Calculated properties

Calculations on Mg3Pd3In (space group R-3m) with r2SCAN meta-GGA yield a shear modulus of 29.7 GPa, a Young's modulus of 80.6 GPa, a Poisson ratio of 0.36, a density of 6.63 g/cm³, a hydrostatic bulk modulus of 92.2 GPa and a universal anisotropy index of 1.7.